* trigonal Sn$_2$ZrS$_4$Te$_2$ (P-3m1, trigonal): HSE06 hybrid DFT DOS within ~0.2 eV of E$_F$ 0.175 states/eV per atom
* tetragonal WCo$_3$Si$_5$ (I-4m2, tetragonal): SCAN+rVV10 DOS within ~0.2 eV of E$_F$ 0.260 states/eV per atom
* tetragonal RbAgBr$_3$ (I4/m, tetragonal): r2SCAN meta-GGA DOS within ~0.2 eV of E$_F$ 0.224 states/eV per atom
* cubic Cd$_6$SnSiNF (F-43m, cubic): HISS (remark: doubtful) DOS within ~0.2 eV of E$_F$ 0.235 states/eV per atom